Simulation summary

formula & space group & case & method & E$_{surf}$ [J/m2] \\
\hline
Ti$_2$NbSn intermetallic & Cmcm, No. 63 & (110) face & r²SCAN & 1.61 \\